When MgPdAuZn5 [C2/m, monoclinic] is calculated with PET-MAD-S 1.6 (machine-learned potential), the polycrystalline shear wave velocity is 1.883 km/s and the Debye temperature from elastic wave velocities is 252.3 K.
We ran PET-OMAD-S (machine-learned potential) on a neutral Au-on-Zn antisite (Au_Zn) in Ba4Au3Zn [Pmm2, orthorhombic] (32-atom supercell, referenced to the pure elements) and found that its E_form is -1.04 eV.
We ran HISS on the Ta2SnO6 (110) surface [C2/m, monoclinic] (thickness t = 10.6 Å) and found that its calculated energy band gap is 4.21 eV.
We ran PET-MAD-S 1.6 (machine-learned potential) on a neutral Sc-on-Zn antisite (Sc_Zn) in ScAg2Zn [P4mm, tetragonal] (32-atom supercell, referenced to the pure elements) and found that its E_form is 0.33 eV.